DFT results

Crystal, Symmetry, System, Theory, Remark, Result
LuZrFeGe2, "C2/m, No. 12", -, r2SCAN, -, E_f -0.60 eV atom⁻¹
C7H9NO2Se, "P1, No. 1", +1.2% uniaxial deformation along [001], r2SCAN+D3(BJ), doubtful: the cell isn't fully relaxed, total energy per atom referenced to zero strain 0.141 meV per atom; uniaxial stress σ (positive in tension) 0.435 GPa
LiNbPt2, "P4/mmm, No. 123", -, r2SCAN, -, Debye temperature from elastic constants 320.2 K
PbZn3S4, "R3m, No. 160", same cell size and shape as PbZn3Se4, PBEsol, -, effective mass of electrons 0.82 mₑ